First-principles data

rhombohedral CaGa2As2 [R-3m, #166] / DFT (PBE) / a: 4.044 Å / unit cell dimension c: 25.29 Å
orthorhombic W3MoSe8 [Pmm2, #25] / PBE+D3(BJ) / a: 3.280 Å / b-axis length: 12.77 Å / unit cell dimension c: 5.682 Å
tetragonal LuH2 [I4/mmm, #139], with -2% equibiaxial strain applied parallel to (001) / DFT (PBEsol) / a: 3.439 Å / unit cell dimension c: 5.048 Å
tetragonal Ta3B2 [P4/mbm, #127] / DFT (PBE) / a: 6.206 Å / unit cell dimension c: 3.299 Å / mass density: 14.75 g/cm^3 / ⟨dNN⟩: 2.248 Å / minimum interatomic distance: 1.901 Å; vs measured: a = 6.184, c = 3.286 Å (tetragonal, U3Si2 type), density = 15 g/cm³ (X-ray)
alpha-KHF2 / r2SCAN meta-GGA / a: 5.607 Å / unit cell dimension c: 6.704 Å / mass density: 2.461 g/cm^3 / ⟨dNN⟩: 1.538 Å / minimum interatomic distance: 1.141 Å; vs measured: a = 5.67, c = 6.81 Å (tetragonal), density = 2.37 g/cm³ (tetragonal, 298 K)
monoclinic Mg3Cd2ZnSe6 [Cm, #8], phosphorus-for-selenium substitution (site 5 of 6), P doping level: 5.56% / DFT (PBEsol) / a: 15.39 Å / b-axis length: 4.207 Å / unit cell dimension c: 10.03 Å / ⟨dNN⟩ (dopant site, 4-fold coordination): 2.496 Å / per-atom volume change ΔV/V0: -0.463 %
Ti2AgCu [P4mm] / DFT (PBEsol) / a: 3.153 Å / unit cell dimension c: 6.069 Å / mass density: 7.353 g/cm^3 / ⟨dNN⟩: 2.658 Å / minimum interatomic distance: 2.606 Å
hexagonal ScAl3C3 [P6_3/mmc, #194], tin-for-aluminum substitution (4-fold site), site fraction 1/18 / r2SCAN meta-GGA / a: 3.360 Å / unit cell dimension c: 16.84 Å / ⟨dNN⟩ (dopant site, 4-fold coordination): 2.176 Å / per-atom volume change ΔV/V0: 1.540 %
monoclinic Si3CGe2 [Cm, #8], boron-for-carbon substitution (site 1 of 2), site fraction 1/6 / DFT (PBEsol) / a: 12.22 Å / b-axis length: 3.582 Å / unit cell dimension c: 10.39 Å / ⟨dNN⟩ (dopant site, 4-fold coordination): 2.067 Å / per-atom volume change ΔV/V0: 0.670 %
tetragonal Ba2SnO4 [I4/mmm, #139], indium-for-tin substitution, site fraction 1/5 / DFT (PBE) / a: 4.244 Å / unit cell dimension c: 13.45 Å / ⟨dNN⟩ (dopant site, 6-fold coordination): 2.185 Å / per-atom volume change ΔV/V0: 0.996 %
orthorhombic CdHgSe2 [Pmn2_1, #31], bismuth-for-selenium substitution (next to 1 Cd and 3 Hg), Bi doping level: 12.5% / r2SCAN meta-GGA / a: 4.283 Å / b-axis length: 8.715 Å / unit cell dimension c: 6.449 Å / ⟨dNN⟩ (dopant site, 4-fold coordination): 2.833 Å / per-atom volume change ΔV/V0: 2.736 %
rhombohedral RuNi [R-3m, #166], (0001) biaxial strain ε = -0.8% (a {111} plane of the underlying cubic structure) / DFT-LDA / a: 2.549 Å / unit cell dimension c: 12.41 Å
InAl2N2As [I-4m2], Fe substituting for In, 1 in 5 / DFT-LDA / a: 3.398 Å / unit cell dimension c: 15.41 Å / ⟨dNN⟩ (dopant site, 4-fold coordination): 2.020 Å / per-atom volume change ΔV/V0: -2.580 %
trigonal InAlN2 [P3m1, #156] / DFT (PBEsol) / a: 3.307 Å / unit cell dimension c: 5.447 Å / mass density: 5.467 g/cm^3 / ⟨dNN⟩: 1.953 Å / average nearest-neighbor distance around Al (CN = 4): 1.955 Å
orthorhombic Al3PAs2 [Imm2, #44] / DFT (PBE) / a: 3.998 Å / b-axis length: 11.99 Å / unit cell dimension c: 5.652 Å
Al2Se3 [R3] / DFT (PBEsol) / a: 6.646 Å / unit cell dimension c: 19.08 Å